According to DD-r²SCANH, CCl₂Se₄ [Pna2₁] has a calculated bandgap energy of 2.92 eV.

According to PET-OMAD-S (machine-learned potential), SnZnCuAgTe₄ [Ama2] has a V/N of 29.7 Å³ per atom.

According to PBEsol+DMFT, Fe₃MnN₄ [P4̄3m] has a largest lasting magnetic moment of any d shell in the paramagnetic regime of 2.486 μ_B and a maximum short-time (τ = 0) d-shell moment of 3.004 μ_B.

According to DD-PBE0, monoclinic aluminum niobate [C2/m] (uniaxial strain ∥ [010]: +1.5%) has a calculated bandgap energy of 6.00 eV.

At the r²SCAN level, Al₄Ga₂InSc₃As₁₀ [C2] shows an E_form of -0.68 eV atom⁻¹.

According to rev-vdW-DF2, PbSiC₂ [Pmm2] has a V/N of 15.7 Å³ per atom.

According to MACE-MPA-0 (machine-learned potential), Cu₂Pd₅Cr [I4/mmm] (remark: not the ground state) has a V/N of 14.4 Å³ per atom.

At the GGA-PBEsol level, Ba₄SiGe₃N₈ [P4̄] shows a directional harmonic mean hole mass ⟨1/m_h*⟩⁻¹ of 1.119 m_e.

At the MACE-MPA-0 (machine-learned potential) level, In₂AlN₂P [P3m1] shows a V/N of 16.8 Å³ per atom.

At the rev-vdW-DF2 level, ε-tellurium tetraiodide (biaxially strained by -1.2% in the (001) plane) shows a calculated bandgap energy of 1.30 eV.

At the LAK level, scandium phosphate (ScPO₄) [P6₂22] (remark: doubtful) shows a directional harmonic mean hole mass ⟨1/m_h*⟩⁻¹ of 2.496 m_e.

At the GGA-PBEsol level, Au₂SrSe₂ [C2/c] shows a V/N of 24.6 Å³ per atom.

According to LAK, CdCu₇ [Fm3̄m] has an average DOS within approximately ±0.2 eV of the Fermi level of 0.297 states/eV per atom.

According to HSE, Co2NiGa [P4/mmm] has a V/N of 12.1 Å³ per atom.

At the rev-vdW-DF2 level, skippenite (Bi₂Se₂Te) (uniaxial strain ∥ [0001]: +3.6%) shows an electron effective mass m* of 0.12 m_e.

According to PET-OMat-S (machine-learned potential), cobalt (Co) [Fm3̄m] has a relative energy vs. the Pm3̄n polymorph of -82.64 meV/atom.